According to SOGGA11, GaIn4P4As in R3m has a volume of 25.6 Å³ per atom.